First-principles data

bare cobalt(0001), reaction SiMe3(NMe2) → C5H14NSi* + H* (by C-H scission; SiMe3(NMe2) = (dimethylamino)trimethylsilane), surface cell area 0.84 nm²
functional: optB88-vdW//r2SCAN+rVV10
remark: r2SCAN+rVV10 missed its lab check on barriers
activation barrier from the adsorbed state: 0.62 eV
E_TS relative to the separated reactants: -0.35 eV

the reaction H2* → 2 H* on Mo(110) precovered with 8.9 Cl per nm², 1.12 nm² cell
functional: rev-vdW-DF2
remark: this method missed its lab check on clean surfaces' barriers; it binds differently on the clean surface
transition-state energy relative to that on the clean surface, both referenced to the gas phase: 0.86 eV

Si(100)-2×1 fully covered by Cl-Si-Si-Cl dimers, one impact of a neutral 15 eV Ar atom, incident along the normal, aimed at a point 0.1 Å from the middle of the widest gap between the top atoms, on a line that passes 1.90 Å from Si 1.2 Å below the top and 0.15 Å from Si 2.5 Å below the top, slab at 0 K, at the moment of the greatest force on the projectile
functional: HSE06 on r2SCAN geometries
remark: not checked against measurements; one trajectory, not a mean
PE vs. resting slab + distant projectile: 9.46 eV

the aqueous cleavage of the Ge-Si bond of GeH(GeH3)(SiH3)-SiH3 (a cluster model of SiGe) by water, 3 further explicit waters, in pure water, direct path with no adduct
functional: PBE0-D3(BJ)/SMD//B3LYP-D4
remark: this method missed its lab check; the change with temperature is unreliable; ωB97M-V's barriers for Ge and SiGe are far above those from measured etch rates
lg(k/s⁻¹) per bond from Eyring theory in pure H2O at 80 °C: -17.6
lg(k/s⁻¹) per bond from Eyring theory in pure H2O at 160 °C: -13.3

clean (111) surface of copper, surface Cu atom (bonded to 9 Cu, and to Ta of the adsorbate; level with the adsorbate-free surface's top heavy atom) beside intact adsorbed TaF5, adsorbed at an areal density of 1.14/nm²
functional: r2SCAN+rVV10
lower end of the Cu–Cu bond-length range: 2.47 Å
largest bonded Cu–Cu distance: 2.53 Å
Cu–Ta bond length to the adsorbate: 2.95 Å

amorphous HfO2/InGaZn4O7 bilayer with both layers amorphous, interface (1)
functional: TASK
remark: one small model of the interface; the same calculation in HSE06 missed its lab check
VBO, E_VBM(a-InGaZn4O7) − E_VBM(a-HfO2): -0.11 eV
conduction band minimum of amorphous HfO2 relative to the conduction band minimum of amorphous InGaZn4O7: 3.18 eV

aqueous Si(OH)3-OSiH3 + HF reaction (Si–O cleavage, SiO2 cluster model), 1 further explicit water, etchant at 1 mol/L, associative path
functional: PBE0-D3(BJ)/SMD//B3LYP-D4
remark: this method missed its lab check
ΔG(separated reactants → reactant complex) at 25 °C: 15.7 kJ/mol
G(TS1) − ΣG(isolated reactants) at 25 °C (Si–F bond formation and 2 H transfers): 76.4 kJ/mol
relative Gibbs energy of intermediate 1 (adduct, 25 °C, separated reactants = 0): 27.6 kJ/mol
Gibbs energy ΔG at 25 °C of transition state 2 (2 hydrogen transfers) referenced to infinitely separated reactants: 67.0 kJ/mol
Gibbs free energy of the second intermediate (adduct) relative to the separated reactants at 25 °C: 43.6 kJ/mol
Gibbs free energy change from the separated reactants to the product complex at 25 °C: 6.7 kJ/mol

scandium trialuminide, (132)-oriented surface, L12 structure, unreconstructed, vicinal to (111), lowest-energy edge termination in PBEsol at midway chemical potentials, whose least coordinated atom is Sc with 6 neighbours, with 0.33 more Sc atoms per period than the crystal and its terraces would have
functional: r2SCAN+rVV10 on rescaled PBEsol geometries
remark: not checked against measurements
E_vac − E_F: 3.59 eV

bilayer 3R-MoSe2 with stacking sequence AbA-BcB from bottom to top, out-of-plane pressure of 4 GPa, stacking labeled bottom to top, anions in uppercase
functional: r2SCAN+rVV10
remark: not checked against measurements
Δn_e transferred from the lower to the upper layer: 3.32 ×10¹² cm⁻²

Al2O3/cation-terminated In0.5Ga0.5As(001), O atom (bonded to 1 Al at 1.78 Å, 1 Ga at 1.86 Å and 1 In at 2.14 Å; 0.3 Å into the In0.5Ga0.5As from the interface) in a stack
functional: HSE06 ΔSCF
remark: atoms' shifts narrowly missed their lab check; one small model of the interface; the alloy is an ordered stand-in; includes this model's interface dipole
O 1s core-electron binding energy shift (ΔCEBE), with the a-Al2O3 interior average set to zero: -1.24 eV

gaseous MoH(cyclo[CH2CHCHCHCHCHCH])(OSiH2OSiH2OH)(CO)2
functional: ωB97X-D3(BJ)
remark: a species has a lower, rearranged form
dipole moment: 5.60 D

non-crystalline In–Ga–Zn oxide with [In]:[Ga]:[Zn] = 3:1:1, O atom (bonded to 2 In and 1 Ga; 3.80 Å from the defect) at interstitial H (charge +1; as a hydroxyl; nearest metals In at 2.4 Å, In at 2.5 Å, In at 2.6 Å, Ga at 3.1 Å and In at 3.1 Å)
functional: r2SCAN
remark: such values missed their lab check; a learned potential made the glass; the sign means little, as η is near 1
¹⁷O quadrupolar coupling constant C_Q: 3.48 MHz
quadrupole asymmetry parameter η: 0.91

O interstitial in an amorphous In-Ga mixed oxide (In:Ga = 1:2 by moles of metal), peroxide dumbbell when relaxed at charge 0, O–Ga 2.00 Å and O–In 2.27 Å at one end, O–Ga 1.91/2.02 Å at the other
functional: HSE06 (relaxed in HSE06)
remark: a learned potential made the glass; not checked against measurements, and a related check on crystals missed; one site in one model
E_c − ε(0/-): 1.16 eV
E_c − ε(-/2-): 1.28 eV
ε(0/2-) − E_v: 1.87 eV
ε(0/-) − E_v: 1.93 eV
ε(-/2-) − E_v: 1.81 eV

delta-TaN (space group Fm-3m), r2SCAN structure
functional: r2SCAN
remark: the lattice has imaginary phonons at 295 K in one or more functionals
areal ballistic conductance for transport normal to the (001) plane: 1.48 ×10¹⁵ S/m²
areal ballistic conductance for transport normal to the (110) plane: 1.65 ×10¹⁵ S/m²
areal ballistic conductance for transport normal to the (111) plane: 1.68 ×10¹⁵ S/m²

the gas-phase dissociative electron attachment e⁻ + SiH3O → SiH3 + O⁻, parent molecule: siloxy radical
functional: B2GP-PLYP-D3(BJ)//ωB97X-D3(BJ)
remark: not checked against measurements
E_th (thermochemical, 0 K): 3.12 eV

wz-BeO with a cation-site Zn concentration of 41.7%, unstressed single-domain crystal, disorder represented by a single Be28Zn20O48 quasirandom cell
functional: HSE06
remark: not checked against measurements
effective piezoelectric coefficient d33,f of a clamped film along c: 2.61 pm/V